[MACE-MPA-0 (machine-learned potential)] NaLaTi2O6 (sodium lanthanum titanate) [Imm2]: energy difference ΔE with respect to the P4/mmm phase = 11.24 meV atom⁻¹
[DFT (r2SCAN)] Sr2InTaO6 [C2/m] (remark: doubtful: it includes the strain energy of another functional's geometry): energy difference ΔE with respect to the P4/mmm phase = -94.40 meV atom⁻¹
[PET-OMat-S (machine-learned potential)] BiSb (bismuth antimonide) [Fm-3m]: energy difference ΔE with respect to the P4/mmm phase = -14.86 meV atom⁻¹
[PBEsol+U] Pb2SnTiO6 [R3m] (remark: doubtful: it includes the strain energy of another functional's geometry): energy difference ΔE with respect to the P4/mmm phase = -19.01 meV atom⁻¹
[DFT (PBE)] CaPbZr2O6 [P4mm] (remark: doubtful: it includes the strain energy of another functional's geometry): energy difference ΔE with respect to the P4/mmm phase = -44.99 meV atom⁻¹
[MACE-MPA-0 (machine-learned potential)] NaBiS2 [Fdd2]: energy difference ΔE with respect to the P4/mmm phase = -76.21 meV atom⁻¹
[vdW-DF-cx] Ba2ZrHfO6 [P4/mmm], P4mm starting geometry (remark: doubtful: it includes the strain energy of another functional's geometry): energy difference ΔE with respect to the P4/mmm phase = -0.28 meV atom⁻¹
[SevenNet-0 (machine-learned potential)] Pb2ZrNbO6 [P4mm]: energy difference ΔE with respect to the P4/mmm phase = -13.21 meV atom⁻¹
[DFT (PBE)] Ba2ZrTiO6 [P4mm]: energy difference ΔE with respect to the P4/mmm phase = 3.97 meV atom⁻¹
[DFT (LDA)] Ba2SnTiO6 [Fm-3m] (remark: doubtful: it includes the strain energy of another functional's geometry): energy difference ΔE with respect to the P4/mmm phase = -9.18 meV atom⁻¹
[DFT (PBEsol)] CuIn [R-3m] (remark: doubtful: it includes the strain energy of another functional's geometry): energy difference ΔE with respect to the P4/mmm phase = 48.46 meV atom⁻¹
[rigid-ion Morse (force field)] CaBaZr2O6 [P4mm]: energy difference ΔE with respect to the P4/mmm phase = 0.00 meV atom⁻¹
[LDA (VWN)] PtMn [R-3m] (remark: not the ground state; doubtful: it includes the strain energy of another functional's geometry): energy difference ΔE with respect to the P4/mmm phase = 179.6 meV atom⁻¹
[revPBE] Ca2ZrTiO6 [Amm2] (remark: doubtful: it includes the strain energy of another functional's geometry): energy difference ΔE with respect to the P4/mmm phase = -50.49 meV atom⁻¹
[revPBE] L11 NiCu [R-3m] (remark: doubtful: it includes the strain energy of another functional's geometry): energy difference ΔE with respect to the P4/mmm phase = -41.62 meV atom⁻¹
[DFT (PBE)] PbSrHf2O6 [Pmm2] (remark: doubtful: it includes the strain energy of another functional's geometry): energy difference ΔE with respect to the P4/mmm phase = -15.62 meV atom⁻¹